First-principles data

a Σ3(112) grain boundary in Cu with S for its roomy atom
functional: r2SCAN meta-GGA
GB expansion eGB: 1.16 angstrom
specific resistance AR: 0.919 fΩ m²

Ru (11-24) GB with C interstitials at sites 1 and 3
functional: r2SCAN meta-GGA
GB expansion eGB: 0.601 angstrom
specific resistance AR: 0.708 fΩ m²